First-principles data

formula; symmetry; system; theory; result
brownmillerite In2Sr2O5; -; +1.6% biaxial strain in the (100) plane, other dimensions held; r2SCAN; "mean distance to the nearest neighbour 2.189 Å; shortest distance from In to its first shell of neighbours 2.042 Å; longest distance from In to its first shell of neighbours 2.272 Å"
ZnCuRhY3Mg3; P-62c, #190; +3.38% shear strain between [1-100] and [11-20]; r2SCAN; "mean distance to the nearest neighbour 2.815 Å; shortest distance from Y to its first shell of neighbours 2.948 Å; longest distance from Y to its first shell of neighbours 3.415 Å"
InZn2Ni; P63/mmc, #194; on the lattice of NiZn2Al; r2SCAN; "mean distance to the nearest neighbour 2.385 Å; mean distance from the In site to its 3 nearest neighbours 2.343 Å"
TiSnPtTe6; Cm; -3.6% biaxial strain in the (010) plane, other dimensions held; r2SCAN+rVV10; "mean distance to the nearest neighbour 2.731 Å; shortest distance from Sn to its first shell of neighbours 2.854 Å; longest distance from Sn to its first shell of neighbours 2.911 Å"
purple plague (AuAl2); Fm-3m; +3% shear strain between [001] and [110]; r2SCAN; "mean distance to the nearest neighbour 2.589 Å; shortest distance from Au to its first shell of neighbours 2.589 Å; longest distance from Au to its first shell of neighbours 2.613 Å"
PuB12; Fm-3m; +3% uniaxial strain along [001], other dimensions held; PBEsol; "mean distance to the nearest neighbour 1.796 Å; shortest distance from B to its first shell of neighbours 1.713 Å; longest distance from B to its first shell of neighbours 1.796 Å"
Te; P3121, #152; +2.4% uniaxial strain along [0001], other dimensions held; HSE06; "mean distance to the nearest neighbour 2.801 Å; shortest distance from Te to its first shell of neighbours 2.801 Å; longest distance from Te to its first shell of neighbours 2.801 Å"
Ta3V2TiGe3; Amm2, #38; +6.75% shear strain between [001] and [100]; PBEsol; "mean distance to the nearest neighbour 2.523 Å; shortest distance from Ti to its first shell of neighbours 2.450 Å; longest distance from Ti to its first shell of neighbours 3.014 Å"
Sc2CoAl; P4/mmm; on the lattice of Sc2CoIn; PBEsol; "mean distance to the nearest neighbour 2.809 Å; mean distance from the Al site to its 14 nearest neighbours 3.180 Å"
Ga2InNAsP; Pm, #6; on the lattice of InAl2NAsP; r2SCAN; mean distance to the nearest neighbour 2.203 Å
VPbO3; Pnma, #62; on the lattice of CaVO3; r2SCAN; "mean distance to the nearest neighbour 2.029 Å; mean distance from the Pb site to its 8 nearest neighbours 2.650 Å"
FeZrSi; P4/nmm, #129; on the lattice of LuFeSi; r2SCAN; "mean distance to the nearest neighbour 2.487 Å; mean distance from the Zr site to its 10 nearest neighbours 2.864 Å"
MoNb4Si3C8; P3m1, #156; +1.6% biaxial strain in the (0001) plane, other dimensions held; r2SCAN; "mean distance to the nearest neighbour 1.999 Å; shortest distance from Si to its first shell of neighbours 1.925 Å; longest distance from Si to its first shell of neighbours 1.977 Å"
Sn3SeTe2; C2/c, #15; on the lattice of Pb3SeTe2; r2SCAN; "mean distance to the nearest neighbour 3.060 Å; mean distance from the Sn site to its 6 nearest neighbours 3.215 Å"
LuF3; P63/m, #176; -; PBEsol; "mean distance to the nearest neighbour 2.236 Å; lattice constant a 5.768 Å; lattice constant c 3.482 Å; mean distance from the Lu site to its 9 nearest neighbours 2.268 Å"
LaAuSe2; Pc; on the lattice of LaAuS2; r2SCAN; "mean distance to the nearest neighbour 2.647 Å; mean distance from the Se site to its first shell of neighbours 2.761 Å"
BaLi2SiO4; I-42m, #121; on the lattice of Li2BaGeO4; PBEsol; "mean distance to the nearest neighbour 1.904 Å; mean distance from the Si site to its 4 nearest neighbours 1.665 Å"
Mg2Ti5; C2/m, #12; +2.25% uniaxial strain along [010], other dimensions held; r2SCAN; "mean distance to the nearest neighbour 2.900 Å; shortest distance from Mg to its first shell of neighbours 2.897 Å; longest distance from Mg to its first shell of neighbours 3.042 Å"
In2AuNi3; P6/mmm, #191; -2.4% biaxial strain in the (0001) plane, other dimensions held; r2SCAN; "mean distance to the nearest neighbour 2.546 Å; shortest distance from Au to its first shell of neighbours 2.509 Å; longest distance from Au to its first shell of neighbours 2.509 Å"
TaV3O8; R-3; on the lattice of TaIr3O8; r2SCAN; "mean distance to the nearest neighbour 2.003 Å; mean distance from the V site to its 6 nearest neighbours 2.010 Å"
Al4CoCdO8; F-43m, #216; on the lattice of CoCuAl4O8; r2SCAN; "mean distance to the nearest neighbour 1.900 Å; mean distance from the Cd site to its 4 nearest neighbours 2.025 Å"
CdSnSeTe; P63mc, #186; on the lattice of SnZnSeTe; r2SCAN+rVV10; "mean distance to the nearest neighbour 2.707 Å; mean distance from the Cd site to its 3 nearest neighbours 2.566 Å"
Sn2Os; I4/mcm, #140; +3% uniaxial strain along [100], other dimensions held; r2SCAN; "mean distance to the nearest neighbour 2.827 Å; shortest distance from Os to its first shell of neighbours 2.827 Å; longest distance from Os to its first shell of neighbours 2.877 Å"
hexagonal La2O3; P-3m1, #164; +3.6% shear strain between [0001] and [1-100]; HSE06; "mean distance to the nearest neighbour 2.422 Å; shortest distance from La to its first shell of neighbours 2.354 Å; longest distance from La to its first shell of neighbours 2.792 Å"